Task: estimate the r²SCAN+SOC result for cubic Mg₆Ga₂N in #225.
Answer: mean atomic volume 17.5 Å³ per atom

Task: estimate the B3LYP result for trigonal La₂CN₂O₂ in #164.
Answer: computed band gap Eg 5.37 eV

Q: What does hybrid DFT (HSE06) give for cubic ordered Hf₀.₅Ti₀.₅Ir₃ in #225?
A: The longitudinal sound velocity vl (polycrystalline) is 5.497 km/s, the S-wave velocity of the polycrystalline material is 3.222 km/s and the θD from the mean sound velocity is 434.6 K.

Q: What does DFT (r2SCAN) give for SrTa2O6 in C2/m (+3.6% shear strain between [100] and [010])?
A: The average distance from each atom to its closest neighbor is 1.944 Å, the minimum first-shell distance around Ta is 1.818 Å and the longest Ta bond length in the first coordination shell is 2.223 Å.

Task: estimate the BEEF-vdW result for tetragonal La₃RuZn₂ in #123.
Answer: computed band gap Eg 0.00 eV

Task: estimate the optB88-vdW result for hexagonal Nb₆CN₅ in #187.
Answer: electronic density of states near the Fermi level (within about 0.4 eV) 0.304 states/eV per atom

Q: What does DFT (r2SCAN) give for monoclinic Si₃C₂ in #8 (-1.6% isotropic strain within the (001) plane) (remark: without LO-TO splitting)?
A: The highest-frequency Γ mode without LO–TO splitting is 959 1/cm.

Task: estimate the DFT (PBEsol) result for rhombohedral LiRhTe₂ in #166.
Answer: lowest zone-center optical phonon frequency (negative if imaginary) 124.2 1/cm

Task: estimate the r²SCAN+D3(BJ)-ATM result for β-Ga₂O₃ in #12 (+3% isotropic strain within the (010) plane).
Answer: mean electronic dielectric constant ε∞ 3.863 and zero-frequency electronic refractive index (directional average) 1.966
When unstrained Ga2O3 (C2/m) is measured, the refractive index is 1.92 (at 589 nm). When unstrained Ga2O3 (β, C2/m) is measured, the electronic permittivity is 3.57.

Q: What does hybrid DFT (HSE06) give for Ag4CaP2 in R-3m?
A: The enthalpy of formation is -0.30 eV per atom.

Task: estimate the MACE-MPA-0 (machine-learned potential) result for tetragonal SrYSi in #129.
Answer: compression modulus 37 GPa

Task: estimate the hybrid DFT (HSE06) result for Li3NbS3Te in R3m (-1% biaxial strain in the (0001) plane).
Answer: computed band gap Eg 3.09 eV

Task: estimate the rigid-ion Morse (force field) result for Mg3Zn4O7 in R3m.
Answer: compression modulus 138 GPa

Q: What does DFT (PBEsol) give for tetragonal Ba₃CoN₂O in #123?
A: The mean atomic volume is 20.5 Å³ per atom.

Q: What does DFT (PBEsol) give for orthorhombic Ti₃Zn₂Cd in #65?
A: The mean atomic volume is 15.9 Å³ per atom.

Task: estimate the DFT (r2SCAN) result for rhombohedral Zn₂Cu₃Ge in #166.
Answer: mean atomic volume 13.4 Å³ per atom